Crystal	Symmetry	Functional	Remark	Energy relative to the composition-weighted average of CaGeTe₂ and CaGeSe₂ in their R3̄m forms [meV/atom]
Ca1 Ge1 Se1 Te1	#10	rev-vdW-DF2	doubtful: the cell and its end members may not have kept one structure	43.43